First-principles data

We ran RPBE on Al2 As1 Ga2 N1 P2 (space group Cm) (remark: doubtful: it includes the strain energy of another functional's geometry) and found that its excess enthalpy over a mechanical mixture of Cm Ga2Al2NP3 and Cm Ga2Al2NAs3 is -8.582 meV/atom.